{"formula": "c-elemental silicon", "case": "interstitial Ru (Ru(i)), charge -1, spin 1/2, about D2d symmetry, nucleus: Si with 4 Si at 2.35 to 2.36 Å, 4.48 Å from the atom with the most spin, mean of 4 alike", "xc": "r²SCAN on HSE06 geometries", "net unpaired spin inside the atomic Voronoi polyhedron [electrons]": 0.003}
{"formula": "4H-carborundum", "case": "As-C pair (As(Si)–C(i)), 4H polytype, charge 0, spin 1/2, on the hexagonal site of Si, about Cs symmetry, nucleus: C with 1 C at 1.40 Å and 3 Si at 1.83 to 1.88 Å, 1.4 Å from the atom with the most spin", "xc": "r²SCAN on HSE06 geometries", "net unpaired spin inside the atomic Voronoi polyhedron [electrons]": 0.126}
{"formula": "monoclinic hafnium dioxide", "sg": "P2_1/c", "case": "C on the O site (C(O)), charge -1, spin 1/2, on the O site with 4 Hf at a mean 2.20 Å, about C1 symmetry, nucleus: Hf with 6 O at 2.04 to 2.27 Å and 1 C at 2.27 Å, 2.27 Å from the atom with the most spin", "xc": "HSE06", "remark": "this charge is never the stable one", "net unpaired spin inside the atomic Voronoi polyhedron [electrons]": 0.093, "s-projected spin magnetization within the atom's PAW sphere [electrons]": 0.004, "p contribution to the site's PAW-sphere spin magnetisation [electrons]": 0.010, "d-orbital spin population in the atom's PAW sphere [electrons]": 0.074}